DFT results

Task: estimate the B2GP-PLYP-D3(BJ)//ωB97X-D3(BJ) result for the gas-phase dissociative ionization e⁻ + GaCl2(OSiMe3) → GaCl2 + OSiMe3⁺ (rearranged) + 2 e⁻ (remark: not checked against measurements).
Answer: thermochemical threshold energy at 0 K 10.48 eV

Task: estimate the ωB97M-V//ωB97X-D3(BJ) result for gaseous GaMeF2 (name: difluoro(methyl)gallium).
Answer: C 2p share of the orbital emptied by vertical ionization 50 %, F 2p share of the orbital emptied by vertical ionization 33 %, Ga 4s share of the orbital emptied by vertical ionization 6 % and root-mean-square radius of the orbital emptied by vertical ionization 1.8 Å

Q: What does r2SCAN give for polar orthorhombic (Pca21) HfO2 with Al on 3.12% of the cation sites and Ta on 3.12% of the cation sites (stress-free, one quasi-random Hf30AlTaO64 cell, single domain, axis 1 the long one and 3 along the polarization as counted from fluorite) (remark: not checked against measurements)?
A: The elastic constant C11 is 352 GPa, the elastic constant C22 is 408 GPa, the elastic constant C33 is 408 GPa, the elastic constant C23 is 131 GPa, the elastic constant C13 is 99 GPa and the elastic constant C12 is 132 GPa.

Task: estimate the ωB97M-V//ωB97X-D3(BJ) result for the gas-phase dissociation CrOF2⁻ → CrOF⁻ + F (remark: not checked against measurements).
Answer: dissociation energy at 0 K 5.74 eV

Q: What does RPBE on rescaled rev-vdW-DF2 geometries give for substitutional Si at a lattice site 2.2 Å below the stepped Rh(211) surface (remark: the same calculation in rev-vdW-DF2 missed its lab check on pure metals)?
A: The substitution energy (Si taken from solid Si, Rh returned to solid Rh) is -1.59 eV and the segregation energy (from the like site 4.5 Å deep, negative if this site is favored) is -0.46 eV.

Q: What does PBEsol ΔSCF on r2SCAN+rVV10 geometries give for a Zn atom (bonded to 2 C, and to O and Zn of the surface) of intact adsorbed ZnEt2 on bare amorphous InGaZnO4 (coverage 0.86 per nm²) (remark: its lab check passed, but had no case like this; one small patch, and a learned potential made the glass; its calibration, in a metal, may not carry over; at best metastable, as a reacted form is lower)?
A: The core-level Zn 2p3/2 binding energy (from the vacuum level of the adsorbate-free surface, calibrated to one measured line) is 1027.81 eV.

Task: estimate the r2SCAN result for β-phase Ga2O3 (C2/m) doped on O sites to F/(F + O) = 1.11 at.% (6.3×10²⁰ F atoms/cm³) (neutral impurity under periodic boundary conditions, site surrounded by 3 Ga (1 being tetrahedral), site-symmetry group m (Cs), cell held at the undoped r2SCAN lattice, without spin-orbit coupling) (remark: not checked against measurements; another form is close in energy, and other methods may prefer it).
Answer: band velocity relative to the undoped band's (corrected for the array's band folding, at the Fermi surface) 1, spectral weight kept by the unfolded band (at the Fermi surface) 99 %, share of the band on F (at the Fermi surface) 0.4 % and share of the band on the replaced atom before doping (at the Fermi surface) 0.6 %

Task: estimate the rev-vdW-DF2 result for the step in which adsorbed Al(CH3)3Cl and adsorbed NiCl react to give adsorbed Al(CH3)2Cl and adsorbed Ni(CH3)Cl on Al/Ni-terminated NiAl(110) (remark: this method missed its lab check; the path may rise further; only an estimate, as no saddle converged).
Answer: activation barrier from the separately adsorbed reactants 0.39 eV

Q: What does HSE06-D3(BJ)//r2SCAN+rVV10 with a CCSD(T) cluster correction give for the reaction SiH4(g) → SiH3* + H* (dissociative adsorption) at two bonded surface atoms (bare Si and bare Si) on otherwise H-covered Si(110) (1.25 nm² cell) (remark: not checked against measurements)?
A: The adsorption energy before reaction (negative if bound) is -0.32 eV and the reaction energy (from the separated reactants to the product) is -2.35 eV.

Q: What does B2GP-PLYP-D3(BJ)//ωB97X-D3(BJ) give for gaseous Ta(OMe)2 (name: dimethoxotantalum) (remark: not checked against measurements; a ground state's spin is unsure)?
A: The vertical ionization energy is 6.73 eV and the adiabatic ionization energy is 6.56 eV.

Q: What does r2SCAN+rVV10 give for a shorted capacitor of tetragonal (P4mm) PbTiO3 (001) between Cu(001) electrodes (17 cation planes thick, ending in PbO, fcc Cu strained to fit the film, abrupt single-domain model) (remark: not checked against measurements; the electrode is strained by up to 8.7%; a band edge is near the Fermi level in r2SCAN+rVV10, so carriers may spill into the film)?
A: The out-of-plane zero-field polarization of the structure in the film's middle is 77.3 μC/cm² and the electric displacement field in the film's middle is 75.4 μC/cm².

Task: estimate the HSE06 on r2SCAN geometries result for the Ga vacancy at the As-core 30° Shockley partial in cubic GaAs in F-43m (Burgers vector 1/6⟨112⟩, line along ⟨110⟩, glide plane (111), core structure: glide set, with its core atoms paired along the line, one defect per 16.0 Å of line) (remark: not checked against measurements; includes the potential of a charged line, which depends on the cell).
Answer: transition level above the bulk valence band (+1/-1, at the core) 0.50 eV, transition level above the bulk valence band (-1/-2, at the core) 0.53 eV and transition level above the bulk valence band (-2/-3, at the core) 0.81 eV